Computed values

C₄MoTa₄V in P1̄, substitutional zirconium impurity at the tantalum site (Zr_Ta) (site 2 of 2), substituted fraction x = 1/12 | r²SCAN+SOC (remark: doubtful: it includes the strain energy of another functional's geometry) | substitution energy E_sub -0.1 eV
Br₆Cs₂Ta(110) surface in Fm3̄m, film 15.1 angstroms in thickness | DFT-PBEsol | mean density of states in a window of roughly ±0.2 eV centred on E_F 1.123 states/eV per atom
MgSc2Hf in R-3m | DFT-PBEsol (remark: doubtful: it relaxed to a cell whose proportions differ from the given one's by over 8%) | mean density of states in a window of roughly ±0.4 eV centred on E_F 1.207 states/eV per atom
Co₃Ni₃Si₄ in Pmm2, substitutional gold impurity at the nickel site (AuNi) (next to 2 Co, 3 Ni and 6 Si), substituted fraction x = 1/12 | r²SCAN+rVV10 | mean density of states in a window of roughly ±0.4 eV centred on E_F 0.537 states/eV per atom | spin polarization near the Fermi level -20.70 % | cell spin magnetic moment 11.18 Bohr magnetons | maximum atom-resolved spin moment 1.433 Bohr magnetons
AuGdSn(101̄0) surface in P6₃mc, film 4.0 angstroms in thickness | DFT-r2SCAN | magnetic moment per atom 2.5 Bohr magnetons per atom
Ru₅Sc₄W(101) surface in P4/mmm, film 12.3 angstroms in thickness | DFT-r2SCAN | mean density of states in a window of roughly ±0.2 eV centred on E_F 0.639 states/eV per atom
Al₂Cu₄ScTi(110) surface in I4₁/amd, film 8.6 angstroms in thickness | MACE-MPA-0 (machine-learned potential) | surface energy per unit area 1.6 J/m^2
InGa7AsP7 in Pmm2, close pair | GFN1-xTB (tight binding) (remark: doubtful: the cells may differ in a second way, such as a distortion that only some of them made, so their differences needn't come from the stated change) | pair interaction energy (negative = attractive) 0.039 eV
S₄Sb₆Te₅ in C2/m, 2D sheet, 2 monolayers | rVV10 | IP 5.4 eV
Te₂Y in P4/nmm | DFT-r2SCAN (remark: doubtful) | mean density of states in a window of roughly ±0.4 eV centred on E_F 0.139 states/eV per atom
NaRhS₂(101̄0) surface in P3̄m1, film 9.3 angstroms in thickness | rev-vdW-DF2 (remark: doubtful: the gap is so narrow that the bands may be crossed or inverted) | calculated band gap 0.1 eV
AlGaIn₂N₅Sc in Cm | DFT-HSE06 | bulk elastic modulus 165 GPa
NiPtZr₂ in Pmc2₁ | DFT-PBEsol | formation energy from the elements -0.8 eV/atom
B2 uranium arsenide(110) surface, film 9.8 angstroms in thickness | r²SCAN+SOC | magnetic moment per atom 1.4 Bohr magnetons per atom
PtCu3 in Fmmm | DFT-PBEsol | mean density of states in a window of roughly ±0.4 eV centred on E_F 0.412 states/eV per atom | shear modulus (VRH average) 59.96 GPa | aggregate Young's modulus Y (VRH) 163.4 GPa | polycrystalline Poisson's ratio ν (Hill average) 0.362 | isotropic aggregate V_P 4.631 km s⁻¹ | polycrystalline transverse sound velocity 2.151 km s⁻¹
Ge₂NiSnSr in I4mm, neutral strontium-site vacancy (VSr), relative to the pure elements, supercell of 25 atoms | DFT-PBEsol | formation enthalpy 2.9 eV